Simulation summary

L12 MnNi3 [Pm-3m], Al substituting for Ni, 8.33% Al; DFT (PBEsol); net spin moment of the cell 17.13 μB; largest spin moment on one atom 3.132 μB
Sc2O3 [P-3m1], N substituting for O (6-fold site), 16.7% N; DFT (PBEsol); net spin moment of the cell 0.997 μB
matlockite-type BaFCl [P4/nmm, tetragonal], oxygen-on-fluorine substitution (O_F), 25% O; PBE+D3(BJ); net spin moment of the cell 1 μB; largest spin moment on one atom 0.607 μB
Hf1 O8 Ti1 Zr2 [P-42m, tetragonal], lanthanum-on-zirconium substitution (La_Zr), 1 in 4; revTPSS; net spin moment of the cell 1 μB; largest spin moment on one atom 0.115 μB
La1 O8 Ta2 Y1 [P2, monoclinic], neutral yttrium self-interstitial (Y_i), 24-atom cell; DFT (PBEsol) (remark: doubtful); net spin moment of the cell 0.000 μB; largest spin moment on one atom 0.000 μB
quartz (silica) [P3221, trigonal], aluminum-on-silicon substitution (Al_Si), 1 in 9; SCAN; net spin moment of the cell 1 μB; largest spin moment on one atom 0.220 μB
ScAlN2 [P4/mmm], neutral Al vacancy, 32-atom cell; DFT-LDA (remark: doubtful); net spin moment of the cell 0.947 μB
F8 Na3 Zr1 [Cmcm, orthorhombic], neutral antisite zirconium on the sodium sublattice (Zr_Na) (site 2 of 2), 24-atom cell; DFT (PBE); net spin moment of the cell 1 μB; largest spin moment on one atom 0.592 μB
S2 Se1 Zn3 [P3m1, trigonal], bismuth-on-selenium substitution (Bi_Se) (site 1 of 2), 1 in 8; DFT (PBEsol) (remark: doubtful: the moment doesn't fit the electron count, so bands are partly filled on this k-mesh); net spin moment of the cell 0.556 μB; largest spin moment on one atom 0.161 μB
Cd2Ta2O7 (cadmium pyrotantalate) [Fd-3m, cubic], lithium-on-cadmium substitution (Li_Cd), 1 in 8; DFT (PBEsol); net spin moment of the cell 0.998 μB; largest spin moment on one atom 0.483 μB
ordered Hf0.25Ti0.75O2 [P2/m, monoclinic], chlorine-on-oxygen substitution (Cl_O) (site 3 of 4), 6.25% Cl; PBE+U; net spin moment of the cell 1 μB; largest spin moment on one atom 0.462 μB
Si3Ge2Sn [P3m1], As substituting for Ge (site 1 of 2), 12.5% As; HSEsol (remark: doubtful); net spin moment of the cell 0.500 μB; largest spin moment on one atom 0.015 μB
In1 N4 Sc2 Y1 [I-4m2, tetragonal], neutral nitrogen self-interstitial (N_i), 32-atom cell; DFT (PBE); net spin moment of the cell 1 μB; largest spin moment on one atom 0.229 μB
Bi3 Sb1 Te6, lead-on-bismuth substitution (Pb_Bi) (site 1 of 3) in a sheet, 1 in 6; r2SCAN meta-GGA (remark: doubtful: the moment doesn't fit the electron count, so bands are partly filled on this k-mesh); net spin moment of the cell 0.778 μB; largest spin moment on one atom 0.096 μB
MgSiO3 (magnesium metasilicate) [R3c, rhombohedral], neutral magnesium vacancy (V_Mg), 40-atom cell; r2SCAN meta-GGA; net spin moment of the cell 2 μB; largest spin moment on one atom 0.270 μB
Si4N4SeO [Cm], neutral N interstitial, 30-atom cell; DFT-LDA; net spin moment of the cell 1 μB; largest spin moment on one atom 0.507 μB
C (carbon) [C2/m, monoclinic], neutral lattice vacancy (V_C) (site 2 of 2), 36-atom cell; DFT-LDA (remark: doubtful: the moment doesn't fit the electron count, so bands are partly filled on this k-mesh); net spin moment of the cell 0.768 μB; largest spin moment on one atom 0.085 μB
Ge1 Si11 [Cm, monoclinic], neutral silicon vacancy (V_Si) (site 11 of 11), 36-atom cell; DFT (PBEsol) (remark: doubtful); net spin moment of the cell 0.499 μB; largest spin moment on one atom 0.084 μB
InGaZnO4 (IGZO) [R3m, rhombohedral], neutral indium vacancy (V_In), 28-atom cell; DFT (PBEsol); net spin moment of the cell 3 μB; largest spin moment on one atom 0.441 μB
α-BeI2 [Ibam], B substituting for Be, 10% B; PBEsol+D3(BJ) (remark: doubtful); net spin moment of the cell 1 μB
Mg2SiO4 [P-3m1], N substituting for O (site 1 of 2), 1 in 24; DFT (PBE); net spin moment of the cell 1 μB; largest spin moment on one atom 0.773 μB
As1 Br1 Cd2 [P3m1, trigonal], antimony-on-cadmium substitution (Sb_Cd) (4-fold site), 1 in 18; DFT (PBE) (remark: doubtful: the moment doesn't fit the electron count, so bands are partly filled on this k-mesh); net spin moment of the cell 2 μB; largest spin moment on one atom 1.383 μB
wurtzite aluminum antimonide, germanium-on-aluminum substitution (Ge_Al), 5.56% Ge; HSEsol (remark: doubtful); net spin moment of the cell 1 μB
ordered Zr0.75Ti0.25O2 [Fmm2, orthorhombic], nitrogen-on-oxygen substitution (N_O) (3-fold site), 1 in 16; r2SCAN meta-GGA; net spin moment of the cell 1 μB
Ge1 Mg2 N4 Si1 [Pc, monoclinic], neutral magnesium vacancy (V_Mg) (site 1 of 2), 32-atom cell; DFT (PBEsol); net spin moment of the cell 2 μB; largest spin moment on one atom 0.285 μB
As1 Ga2 In2 P3 [R3m, rhombohedral], germanium-on-phosphorus substitution (Ge_P) (site 1 of 3), 8.33% Ge; PBE+D3 (remark: doubtful); net spin moment of the cell 0.266 μB; largest spin moment on one atom 0.041 μB
SnC (tin carbide) [P63mc, hexagonal], boron-on-carbon substitution (B_C) (site 2 of 3), 1 in 24; revPBE (remark: doubtful); net spin moment of the cell 0.334 μB; largest spin moment on one atom 0.050 μB
ordered GaSe0.5S0.5 [P3m1, trigonal], cadmium-on-gallium substitution (Cd_Ga) (site 4 of 4), 1 in 16; PBE+D4 (remark: doubtful); net spin moment of the cell 0.029 μB; largest spin moment on one atom 0.003 μB
ordered Hf0.5Zr0.5S2 [P21/m, monoclinic], indium-on-zirconium substitution (In_Zr), 1 in 4; r2SCAN meta-GGA; net spin moment of the cell 0.958 μB; largest spin moment on one atom 0.254 μB
SiC (silicon carbide) [P3m1, trigonal], phosphorus-on-carbon substitution (P_C) (site 5 of 5), 1 in 20; DFT (PBE) (remark: doubtful); net spin moment of the cell 0.243 μB; largest spin moment on one atom 0.004 μB
Mg2 S3 Zn1 [P-3m1, trigonal], aluminum-on-zinc substitution (Al_Zn), 1 in 4; HSE06 hybrid DFT (remark: doubtful); net spin moment of the cell 0.500 μB; largest spin moment on one atom 0.052 μB
Cs2 Na2 S1 Te1 [P4mm, tetragonal], arsenic-on-sulfur substitution (As_S), 1 in 4; PBE+D3(BJ); net spin moment of the cell 0.999 μB; largest spin moment on one atom 0.316 μB